r2SCAN ΔSCF on r2SCAN+rVV10 geometries run on bare β-Ga2O3(010), surface Ga atom (bonded to 3 O, and to Cl of the adsorbate; 0.1 Å below the adsorbate-free surface's top heavy atom) beside reacted Cl2 (split into Cl (on O) and Cl (on Ga)), coverage 0.73 per nm² (remark: its lab check passed, but had no case like this; the surface is metastable, as it has a lower form; its calibration, in a metal, may not carry over; other products may be lower) finished: Ga 2p3/2 binding energy (referenced to the vacuum level of the adsorbate-free surface, calibrated to one measured line) = 1123.31 eV
r2SCAN+rVV10 run on hydroxylated (-111) face of monoclinic-phase ZrO2 with bridge-bonded OH at an areal density of 4.5 nm⁻², band of the O-H stretch of weakly hydrogen-bonded OH bonded to two Zr (one mode per cell) at the reacting site after the step O-H* + HfCl4 → O-HfCl3* + HCl, 1.3 nm² cell (remark: not checked against measurements; the product may have lower forms) finished: infrared intensity per cell for polarization perpendicular to the surface = 13 km/mol
PBEsol ΔSCF on r2SCAN+rVV10 geometries run on amorphous HfO2 with 6.7 F atoms/nm², surface Hf atom (bonded to 5 O and F, and to Ru of the adsorbate; 3.3 Å below the adsorbate-free surface's top heavy atom) beside intact adsorbed RuCp2, coverage 0.84 per nm² (remark: its lab check passed, but had no case like this; one small patch, and a learned potential made the glass; the surface is metastable, as it has a lower form; less sure for a transition metal in a compound) finished: ΔEB(Hf 4f7/2) relative to the substrate line = 0.64 eV
harmonic transition-state theory on optB88-vdW//rev-vdW-DF2 run on reaction HCOOH* → HCOO* + H* on Ru(10-15) precovered with 2.2 TMM per nm², 1.35 nm² cell, tmm: trimethylenemethane (remark: the same calculation in rev-vdW-DF2 missed its lab check on clean surfaces' barriers; the layer has a lower arrangement that the search missed; the barrier may be too high, as the path starts above the reactants' lowest state; counts from the reactant's rearranged layer; the top may be too high, as its layer is in a higher form than the reactant's; the search may have missed a lower arrangement of the layer; any barrier to entering the layer is left out) finished: log10 of the unblocked reaction probability per gas-surface encounter at 300 °C (no blocking by the layer) = 0.0
transition-state theory on RPBE//r2SCAN+rVV10 run on α-cristobalite SiO2(101) with 4.9 single silanols per nm², reaction O-H* + SiMe(OMe)3 + H2O → O-SiMe(OMe)2* + MeOH + H2O (first ligand exchange), 1.63 nm² cell (remark: r2SCAN+rVV10 missed its lab check on barriers) finished: log10(kf/s⁻¹) at 100 °C starting from the adsorbed pre-reaction complex = -9.6, log10(kf/s⁻¹) at 200 °C starting from the adsorbed pre-reaction complex = -5.3, log10(kf/s⁻¹) at 300 °C starting from the adsorbed pre-reaction complex = -2.5
r2SCAN ΔSCF run on amorphous In2O3, In atom (neighbours O at 2.13, 2.13, 2.18, 2.26, 2.32 and 2.32 Å; nearest metal In at 3.17 Å; 3.32 Å from the defect) at an O vacancy (charge +2; the missing O was bonded to 4 In; nearest metals In at 2.1 Å, In at 2.3 Å, In at 2.6 Å, In at 2.7 Å and In at 3.3 Å) (remark: not checked against measurements; a learned potential made the glass; without the cell's charged background, about 0.2 eV higher per unit of positive charge) finished: In 3d XPS binding energy shift vs. the mean over In atoms in the defect-free film = 0.39 eV
r2SCAN+rVV10 run on Cl-substituted α-Al2O3(1-102) (initially bare, 1.6 O replaced per nm², 2 Cl per replaced O), 1.22 nm² cell (remark: a rebuilt layer, which a real surface needn't reach) finished: mean atoms-in-molecules (AIM) charge by Bader partitioning for added Cl with Al coordination number 1 = -0.83 e, mean bonded Cl-Al interatomic distance, added Cl attached to 1 Al = 2.147 angstrom
r2SCAN+rVV10 run on bare Rh(111), reaction NH2* → NH* + H* (ligand's decomposition on a metal; following NH3 → NH2* + H), 0.99 nm² cell (remark: not checked against measurements; r2SCAN+rVV10's magnetism here may be an artefact) finished: activation barrier = 0.96 eV, backward reaction barrier = 1.17 eV
DFT-r2SCAN run on α-quartz germanium dioxide in P3121, Si replacing Ge complexed with Y replacing Ge, charge -1 finished: O Bader charge (one atom, 4.0 Å from the defect center) = -1.26 e, Ge Bader charge (one atom, 4.1 Å from the defect center) = 2.48 e, O Bader charge (one atom, 4.9 Å from the defect center) = -1.26 e, Ge Bader charge (one atom, 4.9 Å from the defect center) = 2.48 e
HSE06 + transition-state theory with a kT/h prefactor run on V_O near the GeO2/Ge(001) interface, 5.1 Å into the amorphous GeO2 from interface 2, total charge 0, reaction: Ge-Ge + H2O → Ge-OH + H-Ge (remark: one path at one site in one model; may include a change elsewhere in the stack; not checked against measurements) finished: log10 of the forward rate constant (s⁻¹) from the ZPE-corrected barrier at 125 °C = 5.9, log10 of the forward rate constant (s⁻¹) from the ZPE-corrected barrier at 400 °C = 9.0, log10 of the reverse-reaction rate per second with zero-point vibrational energy correction, 125 °C = -4.3, log10 of the reverse-reaction rate per second with zero-point vibrational energy correction, 400 °C = 3.0
r2SCAN ΔSCF on r2SCAN+rVV10 geometries run on pristine Si0.5Ge0.5(100) with buckled dimers in a p(2×2) arrangement, surface Si atom (bonded to 3 Ge, and to Br of the adsorbate; 0.5 Å below the adsorbate-free surface's top heavy atom) beside reacted HBr (split into Br (on Si) and H (on Ge)), coverage 0.82 per nm² (remark: its lab check passed, but had no case like this; one random arrangement of the alloy; other products may be lower) finished: Si 2p3/2 binding energy (referenced to the vacuum level of the adsorbate-free surface, calibrated to one measured line) = 104.91 eV, ΔEB(Si 2p3/2) relative to the substrate line = 0.70 eV, initial-state term of ΔEB(Si 2p3/2) relative to the substrate line = 0.56 eV, final-state relaxation term in BE(Si 2p3/2) − BE(substrate Si 2p3/2) = 0.14 eV
B3LYP-D4/C-PCM run on transition state in the aqueous cleavage of the Ge-Si bond of GeH3-SiH3 (a cluster model of SiGe) by HF2⁻ with NH4⁺, 3 further explicit waters, etchant at 1 mol/L, its parts already together, direct path with no adduct; at this point: Ge-F forms, Ge-Si breaks and H transfer finished: Ge–Si_LG distance (LG: leaving group) = 3.172 angstrom, unsigned wavenumber of the imaginary mode = 279 cm^-1, forming Ge–F bond distance = 1.892 angstrom, forming bond–leaving group bond angle = 171 deg
r2SCAN-D4/SMD//B3LYP-D4 with 12 explicit outer waters run on aqueous-phase complexation reaction Zr(OH)4(H2O)2 + C4H6O4 ⇌ Zr(C4H4O4)(OH)2(H2O)2 + 2 H2O, ligand, in any protonation state: succinate (remark: not checked against measurements, and ωB97M-V/SMD's mean absolute error on binding constants is 2.5 log units) finished: logarithm of the equilibrium constant (log_10 K) at 25 °C = 2.5
DFT (LDA) run on HfO2 + 6.25 at.% Al + 6.25 at.% Ta (cation basis), orthorhombic Pbca, antipolar, clamped to the polar phase's (001) plane at 0% biaxial strain, in its own lowest orientation, one quasi-random Hf28Al2Ta2O64 cell (remark: not checked against measurements) finished: shortest pseudocubic lattice parameter = 4.941 angstrom, intermediate pseudocubic lattice parameter = 4.958 angstrom, pseudocubic long-axis length = 5.178 angstrom
DFT-r2SCAN run on a-In-Ga-O (cation ratio In:Ga = 1:5), O atom (bonded to 1 In and 3 Ga; to 1 In and 2 Ga without the defect; 3.20 Å from the defect) at interstitial H (charge -1; as a hydroxyl; nearest metals Ga at 2.6 Å, In at 2.7 Å, Ga at 2.8 Å, Ga at 3.1 Å and Ga at 3.2 Å) (remark: such values missed their lab check; a learned potential made the glass; metals trap two of the electrons, and in HSE06 such forms are almost never as stable as charge +1; includes a lasting rearrangement of the glass) finished: nuclear quadrupole coupling constant C_Q of ¹⁷O = 3.33 MHz, electric field gradient asymmetry parameter = 0.39
r2SCAN+rVV10 on rescaled rev-vdW-DF2 geometries run on Ir in place of one Si atom 2.6 Å below the Si-terminated MnP-type RhSi(011) surface, axes b < a < c (remark: the same calculation in rev-vdW-DF2 missed its lab check on pure metals) finished: substitutional formation energy E_form (Ir supplied by solid iridium, Si removed to solid silicon) = 3.60 eV, solute segregation energy (zero at the corresponding site 4.2 Å deep, negative where this site is more stable) = -0.35 eV
r2SCAN+rVV10 run on β-Si3N4(0001) with 6.0 NH2 and 6.0 NH per nm², band of the antisymmetric C-H stretch of CH2 bonded to C and Ru (2 modes per cell) at the reacting site after the step Ru(dmbd)(CO)3 → Ru(dmbd)(CO)2* + CO (dmbd = 2,3-dimethylbutadiene), 1.5 nm² cell (remark: such values missed their lab check in r2SCAN+rVV10; the product may have lower forms) finished: intensity-weighted centroid of the harmonic frequencies = 3181 cm^-1, anharmonicity-corrected wavenumber (Morse model) = 3054 cm^-1, harmonic vibrational frequency upon H-to-D isotopic substitution = 2366 cm^-1
r2SCAN with HSE06 band edges run on Zn7MgSe8 in F-43m, Sb replacing Zn, an ordered alloy, on the 4b site with 4 Se neighbours at a mean 2.47 Å (remark: a charge may not be stable; the host's gap may be too narrow) finished: (0/−) acceptor level above the valence band = 2.41 eV, (0/−) acceptor level below the conduction band = 0.08 eV
r2SCAN ΔSCF on r2SCAN+rVV10 geometries run on F/AlN(0001) at θ = 0.75 F per surface Al, surface Al atom (bonded to 3 N, and to F of the adsorbate; 1.7 Å below the adsorbate-free surface's top heavy atom) beside reacted CF2 (split into C (on Al and N) and 2 × F (on Al)), coverage 1.00 per nm² (remark: its lab check passed, but had no case like this; the slab has an unscreened polarization field; the slab's own field lowers the top's lines by roughly 0.55 eV against the substrate's; its calibration, in a metal, may not carry over; other products may be lower) finished: Al 2p3/2 binding energy (referenced to the vacuum level of the adsorbate-free surface, calibrated to one measured line) = 79.98 eV
DFT-r2SCAN run on a-Ga-Zn-O (cation ratio Ga:Zn = 1:2), Zn atom (bonded to 4 O; 3.63 Å from the defect) at an O vacancy holding two H (charge 0; as two H on metals; the missing O was bonded to 1 Ga and 3 Zn; nearest metals Ga at 1.7 Å, Zn at 2.2 Å, Zn at 2.4 Å, Zn at 2.5 Å and Zn at 3.3 Å) (remark: such values missed their lab check; a learned potential made the glass; includes a lasting rearrangement of the glass) finished: C_Q(⁶⁷Zn) = -11.3 MHz, electric field gradient asymmetry parameter = 0.71
r2SCAN+rVV10 run on amorphous hydrogenated silicon carbide (a-SiC:H) containing 42 at.% hydrogen (Si40C44H60 model), reaction Si-H + HBr → Si-Br + H2 of one molecule with one Si-H bond, at one 1.49 Å bond picked as typical, with the attacked Si bonded to 2 H and 2 C, and the leaving H to 1 Si, with the molecule beside it, before it reacts (remark: the glass is a bond-switching model) finished: Bader effective charge of the Si being attacked = 2.69 e, QTAIM charge of the leaving H atom = -0.67 e, atoms-in-molecules (AIM) net charge of the molecule's bromine = -0.17 e, Bader charge on the transferred H atom = 0.16 e
rev-vdW-DF2 run on clean Ag(111), ordered monolayer of the alkyne C10H18 (R-C≡CH → RCC* + ½ H2, R = octyl) (remark: not checked against measurements; a small difference, which magnifies errors) finished: ΔE per added molecule (3.97 → 4.63 molecules/nm², ΔE < 0 favorable) = -0.9 eV, ΔE per added molecule (4.63 → 5.56 molecules/nm², ΔE < 0 favorable) = -0.7 eV
DD-PBE0 on HSE06 geometries run on 4H-SiC in P63mc, Au on Si's site, 4H polytype, charge -1, spin 1, on the hexagonal site of Si, about Cs symmetry, nucleus: C with 3 Si at 1.83 to 1.84 Å and 1 Au at 2.14 Å, 2.14 Å from the atom with the most spin, mean of 2 alike (remark: the ground state is unsure) finished: isotropic ¹³C hyperfine coupling constant = 17.7 MHz, axial component b of the carbon-13 hyperfine tensor (A∥ = a + 2b) = 14.4 MHz, integrated spin magnetization in the atom's Voronoi volume = 0.326 electrons
ωB97M-V//ωB97X-D3(BJ) run on gas-phase reaction Hf(MeCp)2(CH3)2 + SiH(NH2)3 → HfH(MeCp)2(CH3) + Si(CH3)(NH2)3, second reactant: a molecular model of a hydride on nitride; surface modeled: silicon nitride finished: Eckart tunneling correction factor for the highest transition state at 100 °C = 1, Eckart tunneling correction factor for the highest transition state at 200 °C = 1, Eckart tunneling correction factor for the highest transition state at 300 °C = 1, Eckart tunneling correction factor for the highest transition state at 400 °C = 1